compound  symmetry  case  functional  calculated electronic band gap [eV]  measured
geikielite (MgTiO₃)  R3̄, #148  -  DFT-PBEsol  3.63  band gap = 3.7 eV (geikielite)
CoPt2  I4/mmm  (100) surface, 4.0 Å film  DFT-HSE06  0.00  -
orthorhombic Ni₂In₃Bi  Fmm2, #42  -  DFT-PBEsol  0.00  -
(110) tetragonal Hf₂VC₃ surface  I4/mmm, #139  film thickness 6.7 Å  rev-vdW-DF2  0.00  -